First-principles data

Task: estimate the harmonic transition-state theory on rev-vdW-DF2 result for the surface reaction between IrF6* and AlH3* giving IrF5* and AlH3F* on iridium (111) (remark: this method missed its lab check on barriers; a bond is so stretched that an adsorbate may be little more than its pieces; the barrier may be far too high, as the path may not begin at the reactant's lowest pose).
Answer: log₁₀(k_1/s⁻¹), forward step, per site with θ = 1 for each adsorbed reactant, T = 200 °C 8.3, log₁₀(k_1/s⁻¹), forward step, per site with θ = 1 for each adsorbed reactant, T = 300 °C 9.0, log₁₀(k_1/s⁻¹), forward step, per site with θ = 1 for each adsorbed reactant, T = 400 °C 9.5 and log₁₀(k_−1/s⁻¹), reverse step, per site with θ = 1 for each reacting adsorbate, T = 300 °C -18.5